| crystal | symmetry | method | remark | formation energy per atom [eV atom⁻¹] |
|---|---|---|---|---|
| tetragonal LiSnP | P4/nmm | r²SCAN | - | -0.10 |
| T2-MgAl2C2 | - | GGA-PBE | doubtful: it includes the strain energy of another functional's geometry | -0.10 |
| cubic Nb3Ir | Pm-3n | revPBE | - | -0.43 |
| cubic Ba3CaS4 | Pm-3m | PET-OMAD-S (machine-learned potential) | - | -2.06 |